DFT results

## tetragonal (P42/nmc) HfO2 with Sc on 3.12% of the cation sites and V on 3.12% of the cation sites, stress-free, one quasi-random Hf30ScVO64 cell
DFT-LDA results
remark: not checked against measurements; the cell is held, and may deform if free
mean optical dielectric constant: 5.30

## β-Si3N4(0001) with 6.0 NH2 and 6.0 NH per nm², after 4.0 exchanges per nm² of NH2 for F, one impact of a neutral 50 eV Ar atom, incident along the normal, on a line that passes 1.43 Å from F 0.2 Å below the top and 1.64 Å from H 0.8 Å below the top, slab at 0 K, at the moment of the greatest force on the projectile
r²SCAN molecular dynamics results
remark: one trajectory, not a mean
force acting on the projectile: 42.7 eV/Å
separation between the projectile and its nearest N neighbour: 1.57 Å
depth of the projectile relative to the highest host atom (positive below, negative above): 0.49 Å
projectile kinetic energy E$_{k}$: 16.15 eV

## Ga$_{2}$O$_{3}$ (amorphous), H atom (neighbours Ga at 1.63 Å (which has 5 O), Ga at 1.65 Å (4 O); nearest O at 2.40 and 2.43 Å) at an O vacancy holding one H (charge 0; as H on metal; the missing O was bonded to 3 Ga; nearest metals Ga at 1.5 Å, Ga at 2.0 Å, Ga at 3.0 Å, Ga at 3.2 Å and Ga at 3.3 Å)
LAK on r²SCAN geometries results
remark: a learned potential made the glass; this form is never the stable one in HSE06
site-projected s spin magnetisation (PAW sphere): 0.000 electrons

## TS3 of the acid hydrolysis of the Si-N bond in Si(NH$_{2}$)$_{2}$(OH)-NHSiH$_{3}$ (a silicon nitride cluster model) with H$_{3}$O⁺ in water, 4 further explicit waters, etchant at 1 mol/L, associative path; at this point: 2 H transfers
ωB97M-V/SMD//B3LYP-D4 results
bond order (Wiberg) of the Si–N linkage to the departing fragment: 0.76
partial charge on the central Si from IAO population analysis: 1.77 e
leaving N atom charge (IAO): -1.18 e

## Σ5 (310)[001] symmetric tilt coincidence-site-lattice boundary in CsCl-type RhAl with Nb occupying the Al site, areal solute density 1/0.84 nm⁻²
GGA-PBEsol results
remark: not checked against measurements
change in Griffith work of interfacial separation per solute atom (Rice-Wang, negative if embrittling), solute at the energetically preferred site on either fracture surface: 0.04 eV

## CH$_{2}$N* dissociation to CH$_{2}$* and N* on Mo/Si-terminated t-MoSi$_{2}$(110)
harmonic transition-state theory on optB88-vdW//rev-vdW-DF2 results
remark: the same calculation in rev-vdW-DF2 missed its lab check on barriers
decadic logarithm of the forward rate coefficient in s⁻¹ at 200 °C: 0.3
decadic logarithm of the forward rate coefficient in s⁻¹ at 300 °C: 2.6
decadic logarithm of the forward rate coefficient in s⁻¹ at 400 °C: 4.2
log10(k$_{rev}$/s⁻¹) at 300 °C, per site at unit coverages: -1.9

## 4H-SiC [P63mc], Sc on Si's site next to interstitial C, on the quasi-cubic site of Si, net spin 0 μB at charge -1 and 1 μB at charge -2
r²SCAN results
remark: from an extrapolated curve; such barriers missed their lab check, and real ones can be far lower
hole capture barrier E$_{b}$ (classical, CCD, initial charge state q = -2): 2.38 eV

## NH$_{2}$-terminated α-cristobalite SiO$_{2}$(101) at 4.9 NH$_{2}$ nm⁻², etch step (*O)2SiF2 + HF(g) → (*O)SiF3 + *OH (HF breaking the Si-O back bond; once the site has reacted with 1 HF), supercell cross-section 1.63 nm²
transition-state theory on HSE06-D3(BJ)//r²SCAN+rVV10 results
remark: r2SCAN+rVV10 missed its lab check on barriers; the surface is metastable, as it has a lower form
log10 reaction rate (s⁻¹ per free site, from gas, 1 Torr, 25 °C): -12.5
log10 reaction rate (s⁻¹ per free site, from gas, 1 Torr, 250 °C): -6.4
log10 reaction rate (s⁻¹ per free site, from gas, 1 Torr, 600 °C): -3.1
log10(k/s⁻¹) for barrier crossing from the adsorbed state at 25 °C: -11.1
log10(k/s⁻¹) for barrier crossing from the adsorbed state at 250 °C: -1.1
log10(k/s⁻¹) for barrier crossing from the adsorbed state at 600 °C: 4.2

## a-SiO$_{2}$ on a-InGaZnO$_{4}$, O atom (bonded to 2 Ga at 1.85 to 1.86 Å and 1 Zn at 2.14 Å; 3.2 Å from the defect's centre; 3.5 Å into the amorphous InGaZnO4 from the interface) at an O vacancy with added S (charge 0; 0.7 Å into the amorphous InGaZnO4 from the interface) in a stack
r²SCAN ΔSCF on HSE06 geometries results
remark: atoms' shifts narrowly missed their lab check; one small model of the interface
O 1s chemical shift relative to the same atom in the absence of the defect: -0.08 eV

## monoclinic HfO$_{2}$, Ba-S pair (Ba$_{\mathrm{Hf}}$–S$_{\mathrm{O}}$), charge state +2, at the O site coordinated by 3 Hf at 2.04–2.14 Å
r²SCAN results
Bader effective charge of an individual O atom at a distance of 1.7 Å from the defect center: -1.27 e
Bader effective charge of an individual O atom at a distance of 1.8 Å from the defect center: -1.26 e
Bader effective charge of an individual Hf atom at a distance of 2.6 Å from the defect center: 2.57 e
Bader effective charge of an individual O atom at a distance of 3.1 Å from the defect center: -1.32 e
⟨q$_{Bader}$⟩ over 2 O atoms at 3.2 Å from the defect centre: -1.35 e
Bader effective charge of an individual Hf atom at a distance of 3.3 Å from the defect center: 2.58 e

## amorphous In-Ga-Zn-O (In:Ga:Zn = 5:1:6), O atom (of a hydroxyl; neighbours In at 2.24 Å (which has 6 O), In at 2.25 Å (5 O), Zn at 2.27 Å (5 O); H at 0.970 Å; 0.97 Å from the defect) at interstitial H (charge +1; as a hydroxyl; nearest metals In at 2.6 Å, In at 2.6 Å, Zn at 2.7 Å, Zn at 2.7 Å and In at 3.0 Å)
r²SCAN results
remark: not checked against measurements; a learned potential made the glass; without the cell's charged background, about 0.2 eV higher per unit of positive charge; with the core hole its sign may differ
initial-state O 1s core-level binding energy shift relative to the O average in the defect-free film: 0.59 eV
change in the atom's initial-state O 1s binding energy on introducing the defect: 0.93 eV

## hydrogen-terminated Ge(001)-2×1 surface, reaction Si2H6(g) + H* → SiH3* + SiH4(g) (exchange with a surface group; the molecule's Si atom gives one of its own H atoms to the leaving group, and takes the surface's) at a surface Sn atom next to Ge, periodic surface cell, 2.56 nm²
r²SCAN+rVV10 results
remark: not checked against measurements
activation energy from the adsorbed state: 1.85 eV
TS energy vs. separated reactants: 1.50 eV
ΔE‡_rev (adsorbed products): 2.15 eV
ΔE‡_overall, largest rise from any state to a subsequent one, desorption step included: 1.85 eV